Gold replacing tungsten in hP12-tungsten diboride (P6_3/mmc) (6.25% Au-doped) was studied in PBEsol, where its average DOS within approximately ±0.4 eV of the Fermi level equals 0.269 states/eV per atom.
the CdCl6KSb (11-20) surface (P312) (slab thickness = 3.4 Å) was studied in N12, where its CBM depth below vacuum equals 4.17 eV.